DFT results

bond scission of adsorbed CH2C(CH)C(CH2)O that gives CH2C(C)C(CH2)O* and H* on ruthenium (10-11) by optB88-vdW//rev-vdW-DF2 (remark: the same calculation in rev-vdW-DF2 missed its lab check) => forward barrier E_a,fwd, referenced to the adsorbed reactant 0.60 eV
the reaction HN(CH3)2* → CH3NHCH2* + H* on Si-terminated MnP-type RhSi(011) (axes b < a < c) by optB88-vdW//rev-vdW-DF2 (remark: the same calculation in rev-vdW-DF2 missed its lab check) => forward barrier E_a,fwd, referenced to the adsorbed reactant 1.53 eV, TS energy vs. gas-phase reactant -0.09 eV
bond scission of adsorbed AlCl2 that gives AlCl* and Cl* on rhodium (111) by r²SCAN+rVV10//rev-vdW-DF2 (remark: the same calculation in rev-vdW-DF2 missed its lab check; the slab's lower magnetic state isn't used) => forward barrier E_a,fwd, referenced to the adsorbed reactant 0.17 eV
the reaction CH2CH(CH2)O* → CH2CHO* + CH2* on Mo(110) by RPBE//rev-vdW-DF2 => forward barrier E_a,fwd, referenced to the adsorbed reactant 0.47 eV
reaction Al(CH3CH(CH2)CH3)(Cp)* → Al(CH3CH(CH2)CH3)* + (Cp)* on Al-terminated RuAl(100) by r²SCAN+rVV10//rev-vdW-DF2 (remark: the same calculation in rev-vdW-DF2 missed its lab check) => forward barrier E_a,fwd, referenced to the adsorbed reactant 0.82 eV
cyclo[C(CH2CH3)(SiI2)CHCHCHCH]* → cyclo[C(CH2CH3)(SiI)CHCHCHCH]* + I* on Si-terminated IrSi(011) (b < a < c) by optB88-vdW//rev-vdW-DF2 (remark: the same calculation in rev-vdW-DF2 missed its lab check) => forward barrier E_a,fwd, referenced to the adsorbed reactant 0.15 eV
dissociation of adsorbed CH3C(CH)CH2 into adsorbed CH3C(CH)CH and H on the Al/Ni-terminated NiAl(110) surface by r²SCAN+rVV10//rev-vdW-DF2 (remark: the same calculation in rev-vdW-DF2 missed its lab check) => forward barrier E_a,fwd, referenced to the adsorbed reactant 0.66 eV
dissociation of adsorbed CH3CCCCH2 into adsorbed CH2CCCCH2 and H on the Co/Si-terminated CoSi2(110) surface by rev-vdW-DF2 (remark: this method missed its lab check) => forward barrier E_a,fwd, referenced to the adsorbed reactant 0.73 eV